Computed values

Formula	Symmetry	System	Functional	Result
Mg$_{4}$TiN$_{4}$	P$\bar{1}$, #2	partner: Ag(111), face: (1 0 0)	r2SCAN+rVV10	work of adhesion to Ag(111) (r2SCAN+rVV10) 1.72 J/m^2; r2SCAN+rVV10 wetting ratio with Ag(111) 0.73; interface energy with Ag(111) (r2SCAN+rVV10) 1.53 J/m^2
orthorhombic SZO	Pnma, #62	-	r2SCAN+rVV10	work of adhesion to Ag(111) (r2SCAN+rVV10) 0.82 J/m^2; interface energy with Ag(111) (r2SCAN+rVV10) 1.85 J/m^2; r2SCAN+rVV10 wetting ratio with Ag(111) 0.35